Computed values

interstitial O near the a-SiO₂/a-InGaZnO₄ interface, 1.7 Å into the amorphous InGaZnO4 from interface 2, bonded to 1 O at charge +2, bonded to 1 Ga + 1 In + 1 Zn at charge -2 by HISS (remark: one site in one model; a metastable level in HSE06; not converged with the cell's size; the same calculation in HSE06 missed its lab check) -> Fermi level above the amorphous InGaZnO₄ VBM at which charge states -1 and -2 have equal formation energy 1.93 eV